Calculated properties

Q: What does DFT-PBEsol give for the band of the symmetric Si-C stretch of CH3 bonded to Si (mixed with the symmetric Si-O stretch of O bonded to two Si; one mode per cell) at the reacting site before the step O-SiMe3* + ZrCp(NMe2)3 → O-Zr(C5H5)(NMe2)2* + SiMe3(NMe2) (earlier: SiMe3(NMe2) binds at O-H and loses NMe2 as HNMe2) on α-cristobalite SiO₂(101) surface with 4.9 single silanol groups per nm² (lateral cell size 1.6 nm²) (remark: not checked against measurements; less sure, as it couples to atoms that were held; rough, from few k-points)?
A: The integrated IR absorption intensity per cell, summed over both in-plane polarisations is 1.1 km/mol.